{"formula": "manganese gallium nitride", "sg": "Pm-3m", "case": "magnetic moments reversed on every other (111) plane", "xc": "PBEsol", "crystal density [g/cc]": 7.895, "mean NN distance [Å]": 2.019}